compound	symmetry	system	functional	remark	result
α-cristobalite SiO2(101) with 4.9 single silanols per nm²	-	band of the O-H stretch of weakly hydrogen-bonded OH bonded to Si (one mode per cell) at the reacting site before the step O-SiMe3* + SiH2(NEt2)2 → O-SiH2(NEt2)* + SiMe3(NEt2) (earlier: SiMe3(NMe2) binds at O-H and loses NMe2 as HNMe2), 1.6 nm² cell	r2SCAN+rVV10	-	mean length of the stretching bonds 0.968 Å; Cartesian force constant between the bond's two atoms (along the bond) 47.1 eV/Å²; hydrogen-bond length from H to O 2.30 Å
monoclinic hafnium oxide	P2₁/c	tungsten–vacancy complex (WHf–VHf), net magnetization 1 μB (q = -1), 0 μB (q = -2)	DD-r2SCAN	one charge is never the lowest (negative U)	mass-weighted displacement ΔQ between the charge states (-1/-2) 3.36 amu^½ Å; largest displacement of an atom between the charge states (-1/-2) 0.22 Å